formula	symmetry	system	method	remark	result
BCoNi2 (110)	Cmcm	10.3 Å thick film	HSE06	-	N(E) within ~0.2 eV of EF 0.263 states/eV per atom; spin polarisation in the vicinity of the Fermi level -9.26 %; maximum atom-resolved spin moment 2.131 μ_B
La5PSb4	I4/mmm	-	vdW-DF2	-	N(E) within ~0.2 eV of EF 0.091 states/eV per atom
FeB-type lanthanum monosilicide (001)	-	6.0 Å thick film	r2SCAN	-	N(E) within ~0.2 eV of EF 0.805 states/eV per atom
Zr2Sn	P63/mmc	-	MS-B86bl	doubtful	N(E) within ~0.2 eV of EF 0.366 states/eV per atom
BaF2Sr (11-20)	R-3m	11.0 Å thick film	LDA	-	N(E) within ~0.2 eV of EF 0.315 states/eV per atom
AuPt2Sn6 (10-10)	P-31m	17.3 Å thick film	OFR2	-	N(E) within ~0.2 eV of EF 0.465 states/eV per atom
Rh3V2 (110)	Immm	8.6 Å thick film	PBEsol	-	N(E) within ~0.2 eV of EF 1.169 states/eV per atom
Cr3Mn4 (001)	I4/mmm	9.7 Å thick film	PBEsol	-	N(E) within ~0.2 eV of EF 1.259 states/eV per atom
Rh2Y2Zn	Immm	-	PBEsol	-	N(E) within ~0.2 eV of EF 0.531 states/eV per atom
BaSrPtZn	R3m	(11-20) surface, 8.9 Å film	LDA	-	N(E) within ~0.2 eV of EF 0.535 states/eV per atom
AuCuSi2Y	-	(100)-oriented slab, thickness ~10 Å, Pd replacing the outermost Au atoms	HISS	-	N(E) within ~0.2 eV of EF 0.227 states/eV per atom
NbTaW4 (10-10)	P-3m1	11.7 Å thick film	SOGGA	doubtful	N(E) within ~0.2 eV of EF 0.694 states/eV per atom